We ran r2SCAN0 on orthorhombic AgZn$_{2}$F$_{5}$ (space group Cmcm) and found that its static dielectric constant κ is 7.3. When orthorhombic Sr$_{3}$Fe$_{2}$O$_{5}$ (space group Immm) is calculated with r2SCAN, with HSE06's ε∞, the static dielectric constant κ is 14.8. We ran HSE06 on monoclinic Rb$_{2}$AgLuF$_{6}$ (space group P2$_{1}$/c) and found that its static dielectric constant κ is 9.8. We ran r2SCAN+U, with HSE06's ε∞ on triclinic Cu$_{3}$MgV$_{4}$O$_{14}$ (space group P1) and found that its static dielectric constant κ is 8.2. We ran r2SCANh on Ge3SiO8 (space group P3221) and found that its static dielectric constant κ is 5.4. When beta-silicon nitride (space group P6$_{3}$/m) is calculated with HSE06, the static dielectric constant κ is 7.6. Measurements on it find a static permittivity of 7.9 (ceramic, hot-pressed, at 10 GHz). We ran r2SCANh on tetragonal AgGaGeSe$_{4}$ (space group I-4) and found that its static dielectric constant κ is 9.6. When tetragonal Zn$_{3}$BeTe$_{4}$ (space group I-42m) is calculated with r2SCAN0, the static dielectric constant κ is 9.2. We ran r2SCAN, with HSE06's ε∞ on triclinic NiV$_{2}$Te$_{2}$O$_{10}$ (space group P-1) and found that its static dielectric constant κ is 22.2. We ran r2SCAN on orthorhombic ZnAl$_{2}$GeN$_{4}$ (space group Pmn2$_{1}$) and found that its static dielectric constant κ is 9.0. When monoclinic Ag$_{2}$NiMnO$_{4}$ (space group P2/c) is calculated with r2SCAN+U, with HSE06's ε∞, the static dielectric constant κ is 11.0. We ran PBE0 on monoclinic lanthanum oxyorthosilicate (space group P2$_{1}$/c) and found that its static dielectric constant κ is 14.0. When rhombohedral Lu$_{6}$WO$_{12}$ (space group R-3) is calculated with r2SCAN, the static dielectric constant κ is 24.9. We ran r2SCAN0 on orthorhombic SrCd$_{3}$O$_{4}$ (space group Cmmm) and found that its static dielectric constant κ is 18.2. When monoclinic Na$_{2}$MgSiO$_{4}$ (space group Pc) is calculated with HSE06, the static dielectric constant κ is 5.4. We ran HSE06 on Zr3TiGe4O12 (space group Pm) and found that its static dielectric constant κ is 18.0. We ran r2SCAN+rVV10 on orthorhombic ScInTe$_{3}$ (space group Cmc2$_{1}$) and found that its static dielectric constant κ is 15.0. We ran r2SCAN0 on orthorhombic Ba2SiO4 (space group Pnma) and found that its static dielectric constant κ is 15.2. We ran r2SCANh on rhombohedral sodium niobate (space group R3c) and found that its static dielectric constant κ is 36.7. As measured, NaNbO3 (perovskite, Pbcm) has a static permittivity of 350. When monoclinic ordered In$_{0.75}$Ga$_{0.25}$N (space group Cm) is calculated with r2SCAN, the static dielectric constant κ is 13.5. When monoclinic bismuth telluride (space group C2/m) is calculated with r2SCAN+rVV10, the static dielectric constant κ is 62.4. In experiments on Bi2Te3 (phase not stated), the static permittivity is 75 (along c, 15 K). When Zn3Mn9O16 (space group P-4m2) is calculated with r2SCAN, with HSE06's ε∞, the static dielectric constant κ is 11.2. When rhombohedral Ba$_{2}$Zr$_{7}$O$_{16}$ (space group R-3) is calculated with HSE06, the static dielectric constant κ is 21.4. When tetragonal Ca$_{4}$ZnO$_{5}$ (space group I4) is calculated with r2SCAN, the static dielectric constant κ is 21.5. When rhombohedral Ba$_{4}$Nb$_{2}$WO$_{12}$ (space group R-3m) is calculated with r2SCANh, the static dielectric constant κ is 42.4. When monoclinic Ba$_{2}$TiOF$_{6}$ (space group Cc) is calculated with HSE06, the static dielectric constant κ is 13.0. When orthorhombic ZnInAlO$_{4}$ (space group Cmcm) is calculated with r2SCANh, the static dielectric constant κ is 11.3. We ran r2SCAN on orthorhombic strontium lutetium oxide (space group Pnma) and found that its static dielectric constant κ is 17.5. When triclinic Sr$_{5}$W$_{2}$N$_{7}$ (space group P-1) is calculated with r2SCAN, the static dielectric constant κ is 13.2. We ran HSE06 on SrMo5O8 (space group P21/c) and found that its static dielectric constant κ is 18.7. We ran r2SCANh on SrGa2B2O7 (space group Cmcm) and found that its static dielectric constant κ is 8.8. When MgVO3 (space group Cmcm) is calculated with r2SCAN, with HSE06's ε∞, the static dielectric constant κ is 5.9.